Bi<sub>3</sub>Sb (space group Pm), +2.25% uniaxial strain along [001] by DFT-LDA -> volume 34 Å³ per atom
HfZrPbBaO<sub>6</sub> (space group P4mm), at 5 GPa by DFT (PBE) -> calculated smallest direct gap 3.682 eV
FeNbSb (space group F-43m) by DFT (PBE) -> bulk modulus 165 GPa
IrSrBa<sub>2</sub>O<sub>6</sub> (space group Fm-3m) by DFT (PBEsol) (remark: not the ground state) -> lattice constant a 8.518 Å, density 6.992 g/cm³, mean distance to the nearest neighbour 2.183 Å, shortest distance from Sr to its first shell of neighbours 2.336 Å, longest distance from Sr to its first shell of neighbours 2.336 Å
Sn<sub>2</sub>S<sub>3</sub>Te (space group R-3m), +1% uniaxial strain along [11-20] by HSE03 -> calculated band gap 0.4 eV
Ga<sub>3</sub>InO<sub>6</sub> (space group Cm), +1% biaxial strain in the (010) plane by DFT (PBEsol) -> volume 12 Å³ per atom
BiAuS<sub>2</sub> (space group P3m1) by PBE+D3(BJ) -> density of states within about 0.2 eV of the Fermi level 0.258 states/eV per atom, mean Fermi velocity 4.916 10⁵ m/s
LaCrGe2 (space group Cmcm) by DFT (PBE) -> net moment 0.9 μB per atom